an isolated Mg⁰–Y⁰ atom pair (b = 0 trajectory on the lowest electronic state found, as a function of relative translational energy) was studied in scalar-relativistic CCSD(T) (remark: not checked against measurements; less sure, as one determinant describes the pair poorly), where its distance of closest approach (at 1 eV) equals 2.523 Å, its distance of closest approach (at 3 eV) equals 2.120 Å and its distance of closest approach (at 10 eV) equals 1.681 Å.